First-principles data

At the r2SCAN meta-GGA level, the C 1s level in cubic Ti7TaC8 (space group Fm-3m) (reference: graphite, in space group 194) shows an EB referred to the Fermi level of 281.68 eV, a core-level shift of -2.72 eV, an initial-state contribution to the core-level shift of -1.31 eV and a final-state part of the XPS binding energy shift of -1.41 eV.

At the r2SCAN meta-GGA level, the Zr 3d core level of AlB2-type ZrB2 (space group P6/mmm) (reference: zirconium, in space group 194) shows an EB referred to the Fermi level of 179.09 eV, a core-level shift of 0.29 eV, an initial-state contribution to the core-level shift of -0.22 eV and a final-state part of the XPS binding energy shift of 0.52 eV.

According to r2SCAN meta-GGA, the S 2p level in hexagonal Nb3S4 (space group P6_3/m) (reference: 2H-TaS2, in space group 194) has an EB referred to the Fermi level of 161.86 eV, a core-level shift of 1.05 eV, an initial-state contribution to the core-level shift of 0.99 eV and a final-state part of the XPS binding energy shift of 0.06 eV.

According to r2SCAN meta-GGA, the Mg 2p level in orthorhombic SrMgSn (space group Pnma) (reference: magnesium, in space group 194) has an EB referred to the Fermi level of 50.18 eV, a core-level shift of 0.68 eV, an initial-state contribution to the core-level shift of 0.35 eV and a final-state part of the XPS binding energy shift of 0.33 eV.

According to r2SCAN meta-GGA, the V 2p level in hexagonal pentavanadium trisilicide (space group P6_3/mcm) (reference: vanadium, in space group 229) has an EB referred to the Fermi level of 512.31 eV, a core-level shift of 0.21 eV, an initial-state contribution to the core-level shift of 0.46 eV and a final-state part of the XPS binding energy shift of -0.25 eV.

At the r2SCAN meta-GGA level, the Y 3d level in cubic Y3MgO (space group Pm-3m) (reference: yttrium, in space group 194) shows an EB referred to the Fermi level of 155.90 eV, a core-level shift of 0.10 eV, an initial-state contribution to the core-level shift of 0.11 eV and a final-state part of the XPS binding energy shift of -0.01 eV.

At the r2SCAN meta-GGA level, the Co 2p level in orthorhombic CoPd2Te2 (space group Ibam) (reference: CoTe2, in space group 164) shows an EB referred to the Fermi level of 778.05 eV, a core-level shift of -0.01 eV, an initial-state contribution to the core-level shift of 0.22 eV and a final-state part of the XPS binding energy shift of -0.22 eV.

At the r2SCAN meta-GGA level, the Al 2p core level of V2AlC MAX phase (space group P63/mmc) (reference: aluminium, in space group 225) shows an EB referred to the Fermi level of 72.10 eV, a core-level shift of -0.60 eV, an initial-state contribution to the core-level shift of -0.87 eV and a final-state part of the XPS binding energy shift of 0.27 eV.

At the r2SCAN meta-GGA level, the Zr 3d level in cubic Cu2ZrIn (space group Fm-3m) (reference: zirconium, in space group 194) shows an EB referred to the Fermi level of 179.55 eV, a core-level shift of 0.75 eV, an initial-state contribution to the core-level shift of 0.85 eV and a final-state part of the XPS binding energy shift of -0.10 eV.

According to r2SCAN meta-GGA, the Zr 3d level in rock salt zirconium carbide (space group Fm-3m) (reference: zirconium, in space group 194) has an EB referred to the Fermi level of 178.93 eV, a core-level shift of 0.13 eV, an initial-state contribution to the core-level shift of -0.73 eV and a final-state part of the XPS binding energy shift of 0.86 eV.

At the r2SCAN meta-GGA level, the S 2p level in hexagonal Mo15S19 (space group P6_3/m) (reference: 2H-TaS2, in space group 194) shows an EB referred to the Fermi level of 161.28 eV, a core-level shift of 0.47 eV, an initial-state contribution to the core-level shift of 0.57 eV and a final-state part of the XPS binding energy shift of -0.10 eV.

According to r2SCAN meta-GGA, the O 1s level in orthorhombic perovskite calcium ruthenium trioxide (reference: IrO2, in space group 136) has an EB referred to the Fermi level of 529.18 eV, a core-level shift of -0.82 eV, an initial-state contribution to the core-level shift of -1.05 eV and a final-state part of the XPS binding energy shift of 0.23 eV.

At the r2SCAN meta-GGA level, the Si 2p core level of Cu3Si (space group I4/mmm) (reference: silicon, in space group 227) shows an EB referred to the Fermi level of 99.64 eV, a core-level shift of 0.85 eV, an initial-state contribution to the core-level shift of 1.37 eV and a final-state part of the XPS binding energy shift of -0.53 eV.

According to HSE06 hybrid DFT, the N 1s level in tetragonal La3Ta2N6 (space group I4/mmm) has an EB referred to the Fermi level of 396.16 eV.

According to r2SCAN meta-GGA, the O 1s level in tetragonal SRO (space group I4/mcm) (reference: IrO2, in space group 136) has an EB referred to the Fermi level of 529.31 eV, a core-level shift of -0.69 eV, an initial-state contribution to the core-level shift of -0.99 eV and a final-state part of the XPS binding energy shift of 0.30 eV.

According to HSE06 hybrid DFT, the Al 2p3/2 level in orthorhombic nickel trialuminide (space group Pnma) has an EB referred to the Fermi level of 72.72 eV.

At the r2SCAN meta-GGA level, the Mn 2p core level of Co2MnGe (space group Fm-3m) (reference: ferromagnetic MnP, in space group 62) shows an EB referred to the Fermi level of 638.36 eV, a core-level shift of -0.34 eV, an initial-state contribution to the core-level shift of -0.94 eV and a final-state part of the XPS binding energy shift of 0.60 eV.

According to HSE06 hybrid DFT, the Ir 4f7/2 level in tetragonal BaIr2B2 (space group I4/mmm) has an EB referred to the Fermi level of 60.17 eV.

According to HSE06 hybrid DFT, the Ir 4f7/2 level in tetragonal IrIn3 (space group P4_2/mnm) has an EB referred to the Fermi level of 59.74 eV.

According to r2SCAN meta-GGA, the Pt 4f level in hexagonal diplatinum silicide (reference: platinum, in space group 225) has an EB referred to the Fermi level of 72.04 eV, a core-level shift of 0.97 eV, an initial-state contribution to the core-level shift of 0.25 eV and a final-state part of the XPS binding energy shift of 0.72 eV.

According to r2SCAN meta-GGA, the Ni 2p core level of Nb3Ni2Si (space group Fd-3m) (reference: NiAl, in space group 221) has an EB referred to the Fermi level of 852.84 eV, a core-level shift of 0.04 eV, an initial-state contribution to the core-level shift of 0.31 eV and a final-state part of the XPS binding energy shift of -0.27 eV.

According to r2SCAN meta-GGA, the Te 3d level in pilsenite (Bi4Te3) (reference: NiTe2, in space group 164) has an EB referred to the Fermi level of 572.95 eV, a core-level shift of 0.33 eV, an initial-state contribution to the core-level shift of -0.12 eV and a final-state part of the XPS binding energy shift of 0.46 eV.

According to r2SCAN meta-GGA, the Ge 3d level in orthorhombic copper germanium telluride (space group Imm2) (reference: germanium, in space group 227) has an EB referred to the Fermi level of 29.98 eV, a core-level shift of 0.62 eV, an initial-state contribution to the core-level shift of 1.04 eV and a final-state part of the XPS binding energy shift of -0.42 eV.

According to r2SCAN meta-GGA, the B 1s level in orthorhombic Mn3B4 (space group Immm) (reference: ZrB2, in space group 191) has an EB referred to the Fermi level of 187.71 eV, a core-level shift of -0.19 eV, an initial-state contribution to the core-level shift of 0.01 eV and a final-state part of the XPS binding energy shift of -0.20 eV.

According to r2SCAN meta-GGA, the V 2p level in MoPt2-type VNi2 (reference: vanadium, in space group 229) has an EB referred to the Fermi level of 512.77 eV, a core-level shift of 0.67 eV, an initial-state contribution to the core-level shift of 0.68 eV and a final-state part of the XPS binding energy shift of 0.00 eV.

At the r2SCAN meta-GGA level, the Pt 4f level in monoclinic NiPtSi2 (space group P2_1/m) (reference: platinum, in space group 225) shows an EB referred to the Fermi level of 73.06 eV, a core-level shift of 1.99 eV, an initial-state contribution to the core-level shift of 1.20 eV and a final-state part of the XPS binding energy shift of 0.79 eV.

According to r2SCAN meta-GGA, the Pd 3d level in delafossite palladium cobaltate (reference: palladium, in space group 225) has an EB referred to the Fermi level of 335.95 eV, a core-level shift of 0.87 eV, an initial-state contribution to the core-level shift of 0.61 eV and a final-state part of the XPS binding energy shift of 0.26 eV.

At the r2SCAN meta-GGA level, the Zn 2p level in rhombohedral Ti2ZnN (space group R-3m) (reference: zinc, in space group 194) shows an EB referred to the Fermi level of 1021.08 eV, a core-level shift of -0.72 eV, an initial-state contribution to the core-level shift of -0.59 eV and a final-state part of the XPS binding energy shift of -0.13 eV.

According to r2SCAN meta-GGA, the Ge 3d core level of WGe2 (space group Pnma) (reference: germanium, in space group 227) has an EB referred to the Fermi level of 29.08 eV, a core-level shift of -0.28 eV, an initial-state contribution to the core-level shift of -0.13 eV and a final-state part of the XPS binding energy shift of -0.16 eV.

At the r2SCAN meta-GGA level, the S 2p level in tetragonal Nb21S8 (space group I4/m) (reference: 2H-TaS2, in space group 194) shows an EB referred to the Fermi level of 163.67 eV, a core-level shift of 2.86 eV, an initial-state contribution to the core-level shift of 2.71 eV and a final-state part of the XPS binding energy shift of 0.15 eV.

At the r2SCAN meta-GGA level, the Se 3d level in tetragonal lead diselenide (space group I4/mcm) (reference: 2H-NbSe2, in space group 194) shows an EB referred to the Fermi level of 54.24 eV, a core-level shift of 1.14 eV, an initial-state contribution to the core-level shift of 0.94 eV and a final-state part of the XPS binding energy shift of 0.21 eV.

According to r2SCAN meta-GGA, the C 1s level in cubic Ti3AlC4 (space group Pm-3m) (reference: graphite, in space group 194) has an EB referred to the Fermi level of 280.72 eV, a core-level shift of -3.68 eV, an initial-state contribution to the core-level shift of -2.14 eV and a final-state part of the XPS binding energy shift of -1.54 eV.